First-principles data

Within r2SCAN meta-GGA, Ru at the Ir(111)/β-Si3N4(0001) coincidence interface (area per solute 1.60 nm², supercell with 25:3 surface cells, rotation angle 30°, in-plane strains in Si3N4 of 3.2% and 3.2%) (remark: not checked against measurements; an idealized interface, with no sites tried inside the Si3N4) is found to have a solute segregation energy to the lowest-energy site from a substitutional site in bulk Ir (negative if bound) of -0.07 eV. Within RPBE, tantalum at the Σ3 (111)[1-10] symmetric tilt grain boundary in fcc iridium (solute concentration at the boundary of 1 atom/0.77 nm²) (remark: the same calculation in r2SCAN missed its lab check) is found to have a solute segregation energy to the lowest-energy site from a substitutional site in bulk Ir (negative if bound) of -0.10 eV.